formula & space group & system & theory & remark & result \\
\hline
VTiN2 & R-3m & (0001) plane strained biaxially by -2.25% & WC & - & density of states within about 0.2 eV of the Fermi level 0.603 states/eV per atom \\
C4H6I2N2Zn & Cmcm & 4 GPa & HSE06+D3(BJ) & without LO-TO splitting & top optical phonon 3258 cm⁻¹ \\
CdSbO2F & P21/m & -1% uniaxial strain parallel to [010] & rev-vdW-DF2 & - & calculated smallest direct gap 2.163 eV \\
GaVO4 & I41/amd & - & GGA-PBEsol & - & bulk modulus 185 GPa \\
Ni3Cu2Al & C2/m & - & rSCAN & doubtful: it includes the strain energy of another functional's geometry & energy of formation -0.23 eV per atom \\
MgCdCu3Sn & P63mc & on the lattice of MgCdCu3Ga & GGA-PBEsol & - & bulk modulus 159 GPa \\
C12H12Cl4CuN2 & P-1 & - & rVV10 & - & net moment 0.03 μB per atom \\
Pt3SnS8 & C2/m & (100) plane strained biaxially by +1.2% & rev-vdW-DF2 & - & volume 19.5 Å³ per atom \\